r²SCAN predicts that a (101)-oriented film of CaGe3 (roughly 13 Å in thickness, outermost Ge sites occupied by Sn) has a work function of 4.18 eV.
HSE predicts that the (010) surface of MgLa2Co2 (C2/m) (11.4 Å film) has a calculated band gap of 0.00 eV.
GGA-PBEsol predicts that LaIrRhSnP (P4/nmm, No. 129) has an elastic constant C33 of 239.8 GPa, an elastic constant C44 of 73.49 GPa, a Poisson's ratio (Hill average) of 0.303, a longitudinal speed of sound in a polycrystal of 4.905 km/s, a transverse speed of sound in a polycrystal of 2.606 km/s and an elastic Debye temperature of 328.2 K.
PET-OMat-S (machine-learned potential) gives HfPd5Cu2 (I4/mmm) an elastic constant C44 of 99.51 GPa, a Poisson's ratio (Hill average) of 0.329, a longitudinal speed of sound in a polycrystal of 4.583 km/s, a transverse speed of sound in a polycrystal of 2.313 km/s and an elastic Debye temperature of 313.9 K.